First-principles data

According to r²SCAN+rVV10, a surface O atom (bonded to H and 2 Hf, and to Hf of the adsorbate; 0.1 Å above the adsorbate-free surface's top heavy atom) beside intact adsorbed HfCl4 on surface-hydroxylated m-HfO2(001) (7.6 OH_br/nm²) (coverage 0.95 per nm²) (remark: partly dissociated, with a bond stretched by over 18%) has a bonded O–H distance of 0.97 Å, a shortest O–Hf bond length of 2.25 Å, a maximum O–Hf bond length of 2.26 Å and an O–Hf bond length to the adsorbate of 2.21 Å.
At the r2SCAN level, an O atom (bonded to 2 In and 1 Zn at 1.86 to 2.10 Å) in amorphous In-Zn oxide (In:Zn = 2:1) (defect-free, quenched sample 6) (remark: such values missed their lab check; a learned potential made the glass) shows a C_Q (e²qQ/h) of ¹⁷O of 4.55 MHz and an electric field gradient asymmetry parameter of 0.65.